* LaAuGe, film, in (11-20) orientation,, ~9 Å thick, indexed on the ordered crystal's axes, outermost Au replaced by Cu: HISS computed E_gap 0.00 eV